Computed values

| Formula | Symmetry | Case | Theory | Remark | Result |
|---|---|---|---|---|---|
| Zr3PtPd2Al3(10-10) slab | P-62m, hexagonal | 11.9 Å film | HSE06 | doubtful: it includes the strain energy of another functional's geometry | E_surf 2.0 J/m^2 |
| AcLaS4 | Cm | (010) surface, 12.9 Å film | vdW-DF-cx | doubtful: it includes the strain energy of another functional's geometry | E_surf 0.7 J/m^2 |
| Sr2PtZn3Ga4 | P-4m2, tetragonal | neutral vacancy on the Zn sublattice (VZn) (4-fold site), 30-atom cell | r²SCAN | - | avg. 1NN radial relaxation around the defect (+ outward, − inward) -0.183 angstrom; maximum host-atom displacement 0.231 angstrom |
| FeCoPdNi(110) slab | P4mm, tetragonal | 3.6 Å film | vdW-DF-C09 | doubtful | degree of spin polarisation around EF -60.93 % |
| MgScNiCu | F-43m | (110) surface, 8.8 Å film | r²SCAN | - | mean nearest-neighbour (NN) spacing 2.592 angstrom; slab thickness d between the centres of the outermost atoms 7.592 angstrom; closest atom–atom distance 2.563 angstrom |
| MgMo2Si2 | P4/mbm, tetragonal | neutral antisite Mg on the Mo sublattice (MgMo), 30-atom cell, from the pure elements | r²SCAN | - | formation energy 2.2 eV |
| Pt3Se4Te2 | Cm, monoclinic | - | HISS+SOC | - | theoretical bandgap energy 0.0 eV |
| Sc2Ni2Si(010) slab | C2/c, monoclinic | 7.5 Å film | r²SCAN | - | mean nearest-neighbour (NN) spacing 2.416 angstrom; slab thickness d between the centres of the outermost atoms 6.257 angstrom; closest atom–atom distance 2.254 angstrom |
| B11 TiAg | P4/nmm, tetragonal | Na at the Ti position (NaTi), 1 in 16 | PBEsol | - | electronic DOS in a window of about ±0.4 eV centered on the Fermi energy 0.668 states/eV per atom |
| BaS3(100) slab | Aea2, orthorhombic | 6.8 Å film | HISS | - | ionization energy 5.5 eV |
| Sc3Rh4Zn | R-3m | - | PET-OMat-S (machine-learned potential) | - | lowest optical phonon frequency at Γ (imaginary shown as negative) 103.5 cm^-1 |
| WSTe | - | neutral antisite W on the Te sublattice (WTe) in a sheet, 48-atom cell | HISS | - | theoretical widest DOS gap near the Fermi level EF 1.112 eV; theoretical E_LUMO − E_HOMO 1.112 eV; M_tot per cell 2 μB; largest atomic spin magnetic moment 1.532 μB |
| K2VCl3F | Immm | - | r²SCAN | not the ground state | net magnetization 0.4 Bohr magnetons per atom |
| MgPd7Sb2As2(001) slab | C2/m, monoclinic | 15.0 Å film | r²SCAN | - | mean nearest-neighbour (NN) spacing 2.546 angstrom; slab thickness d between the centres of the outermost atoms 12.96 angstrom; closest atom–atom distance 2.413 angstrom |
| Fe2Pd6Ag(001) slab | C2/m, monoclinic | 7.6 Å film | LDA | - | net magnetization 1.0 Bohr magnetons per atom |
| CsK2At3 | P-3m1 | - | r²SCAN | - | harmonic average of the effective mass of holes over crystal directions 1.008 m0 |